formula  space group  system  functional  minimum He-C distance [Å]  minimum He-Ta distance [Å]  d(He–nearest ideal C site) [Å]  jump length of He [Å]
tantalum monocarbide  Fm$\bar{3}$m  diffusion of interstitial helium, at the highest-energy saddle point for 3D diffusion, He coordinated by 2 C and 2 Ta  DFT-r2SCAN  1.84  1.85  1.58  2.23